{"formula": "LaPt2Al", "sg": "P63/mmc", "xc": "DFT-r2SCAN", "resistivity times mean free path along worst axis [×10⁻¹⁶ Ω m²]": 18.0}
{"formula": "LaMg2PtSn", "sg": "I4mm", "xc": "DFT-r2SCAN", "states at the Fermi level [per eV per atom]": 0.42}
{"formula": "Ga3In", "sg": "Fm-3m", "xc": "DFT-r2SCAN", "interband ε2 (0.5 eV)": 128, "interband ε2 (0.75 eV)": 57, "interband ε2 (1 eV)": 79, "interband ε2 (1.25 eV)": 68, "interband ε2 (1.5 eV)": 32, "interband ε2 (2 eV)": 11}
{"formula": "VCr2AlS6", "sg": "R3", "xc": "DFT-r2SCAN", "quadrupole coupling size (V) [MHz]": 8.81, "highest NQR line (V) [MHz]": 1.89}
{"formula": "Cu3Ag", "sg": "P21/m", "xc": "DFT-r2SCAN", "mean interband ε2 from 800 to 2500 nm": 2.9}
{"formula": "BaSr2Au4", "sg": "I-42d", "xc": "DFT-r2SCAN", "permittivity at 633 nm (ε1)": 0.93, "permittivity at 633 nm (ε2)": 4.0}
{"formula": "CrFe2Zn", "sg": "Cmm2", "xc": "DFT-r2SCAN", "nearest neighbours (Cr–Fe) [Å]": 2.47, "nearest neighbours (Fe–Fe) [Å]": 2.47, "nearest neighbours (Zn–Zn) [Å]": 2.47}
{"formula": "YRh2B", "sg": "P6222", "xc": "DFT-r2SCAN", "shear modulus [GPa]": 49.3, "Young's modulus [GPa]": 135, "Poisson ratio": 0.37, "density [g/cm³]": 8.23, "hydrostatic bulk modulus [GPa]": 170, "universal anisotropy index": 0.07}